YSc4N5 (I4/m), (100) surface, 14.4 Å film
functional: MS2
remark: doubtful: it includes the strain energy of another functional's geometry
specific surface energy: 1.8 J/m²

C<sub>5</sub>Ta<sub>3</sub>V<sub>2</sub> (C2/m, no. 12), (100) face, 4.4 Å thin film
functional: DFT (PBEsol)
workfunction: 4.3 eV

PdTl2 (I4/mcm)
functional: r²SCAN+SOC
density of electronic states g(E) within roughly 0.4 eV on either side of the Fermi level: 0.406 states/eV per atom

As<sub>2</sub>MgO<sub>6</sub> (P-31m, no. 162), (11-20) face, 4.8 Å thin film
functional: DFT-LDA
remark: doubtful: it includes the strain energy of another functional's geometry
specific surface energy: 1.6 J/m²

MgV2Se4 (C2/m)
functional: DFT (PBEsol)
smallest interatomic separation: 2.441 Å

Au<sub>16</sub>CdCu<sub>11</sub>Zn<sub>4</sub> (C2/m, no. 12)
functional: r²SCAN+SOC
remark: doubtful
density of electronic states g(E) within roughly 0.4 eV on either side of the Fermi level: 0.302 states/eV per atom

FeO<sub>8</sub>RbS<sub>2</sub> (P-3, no. 147), Cl-for-O substitution (4-fold site), 1/24 substitution
functional: DFT (r2SCAN)
remark: not the ground state
net spin magnetization integrated over the cell: 14 μ_B
largest local magnetic moment (spin contribution): 3.943 μ_B

K2NiF4-type Ba<sub>2</sub>O<sub>4</sub>Sn, Mo-for-Sn substitution, 1/5 substitution
functional: DFT (r2SCAN)
length of lattice vector a: 4.151 Å
lattice parameter c: 13.29 Å
average distance from the impurity site to the 6 nearest atoms: 2.048 Å
atomic volume change ΔΩ/Ω<sub>0</sub>: -0.498 %

AgGaSe2 (P-4m2), Al substituting for Ga, 1 in 8
functional: DFT (r2SCAN)
energy of substitution: -0.8 eV

KGdTe4 (P4/nbm), (100) surface, 13.5 Å film
functional: HSE12s
net magnetization: 1.2 Bohr magnetons per atom

AgC<sub>4</sub>N<sub>3</sub> (Ima2, no. 46), Pt-for-Ag substitution, 1/6 substitution
functional: r²SCAN+D3(BJ)
energy of substitution: 1.2 eV

LN-type O<sub>3</sub>TiZn, Ir-for-Ti substitution, 1/8 substitution
functional: DFT (r2SCAN)
computed largest energy gap near the Fermi level: 1.297 eV
computed occupied-unoccupied gap: 0.318 eV
lab value: undoped O3TiZn (R-3): band gap = 3.1 eV

AlAs<sub>2</sub>In<sub>3</sub>P<sub>2</sub> (C2, no. 5), neutral Al-site vacancy, 32-atom cell, chemical potentials of the pure elements
functional: r²SCAN+D4
formation energy: 4.8 eV

Br<sub>4</sub>CoCu<sub>2</sub> (I-42m, no. 121)
functional: MACE-MPA-0 (machine-learned potential)
atomic volume: 26 Å³ per atom

Co<sub>2</sub>LaPSi (I4mm, no. 107), (100) face, 5.9 Å thin film
functional: PBEsol+DMFT
maximum long-time d-shell magnetic moment in the paramagnetic phase: 0.192 μ_B
instantaneous d-shell moment (maximum over sites): 1.387 μ_B
effective mass enhancement: 1.286

orthorhombic CuGeO<sub>3</sub> (Pmma, no. 51), 2D sheet, 1 layer thick
functional: rMS-RPBEl
remark: not the ground state
largest local magnetic moment (spin contribution): 0.657 μ_B